Simulation summary

1. amorphous InGaZnO4 of low density (5.53 g/cm³), Zn atom (neighbours O at 1.90, 1.96, 1.98 and 2.05 Å; nearest metal Zn at 3.07 Å; 2.46 Å from the defect) at interstitial H (charge +1; as a hydroxyl; nearest metals Zn at 2.5 Å, Zn at 2.5 Å, In at 2.8 Å, Zn at 3.4 Å and In at 3.5 Å): LAK on r2SCAN geometries (remark: such values missed their lab check; a learned potential made the glass) quadrupole coupling C_Q of ⁶⁷Zn -18.8 MHz, field-gradient asymmetry η 0.19